Task: estimate the r2SCAN+rVV10 result for rhombohedral BiCe3Rb4S8 (No. 166).
Answer: sizes of spin moments (with spin-orbit coupling, Ce) 0.98 μB and net spin moment (with spin-orbit coupling) 0.99 μB per formula unit

Q: What does r2SCAN+rVV10 give for CsCeMnTe3 (Cmcm)?
A: The formation energy is -1.33 eV per atom.